RuCo2CuAl4 in #123, neutral vacant Co site (site 1 of 2), relative to the pure elements, supercell of 32 atoms
functional: PBEsol
formation energy E_f: 1.12 eV

Ca3LaNi8 in #160, neutral vacant Ni site (site 2 of 4), relative to the pure elements, supercell of 36 atoms
functional: optPBE-vdW
remark: doubtful: it includes the strain energy of another functional's geometry
formation energy E_f: 1.49 eV

CsAgBiCl6 in C2, (100) surface, 3.6 Å film
functional: PBEsol
E_surf: 0.16 J m-2

LaIrAl, (010)-cut slab, ca. 8 Å thick, in the ordered crystal's own setting, outermost Al sites occupied by Ga
functional: MS0
electron work function: 3.03 eV

L21 YAu2In(110) surface, film 9.7 angstroms in thickness
functional: SevenNet-l3i5 (machine-learned potential)
E_surf: 0.64 J m-2

Bi2SSe2 in #8
functional: PET-OMat-S+D3(BJ) (machine-learned potential)
G_Hill: 18.01 GPa
aggregate Young's modulus Y (VRH): 46.10 GPa
νH: 0.280

Ga5P3As2 in #8
functional: r²SCAN+D3(BJ)-ATM
remark: doubtful
conduction-band effective mass: 0.20 m₀

FeCo3Ga4 in #123, substitutional Al on the Ga site (next to 4 Co and 4 Fe), 25% Al substitution
functional: r²SCAN+SOC
remark: doubtful: the result may owe much to the strain of another method's geometry
N(E) within ~0.4 eV of EF: 0.632 states/eV per atom
total spin moment per cell: 3.111 μB
largest local spin magnetic moment μ_spin: 2.138 μB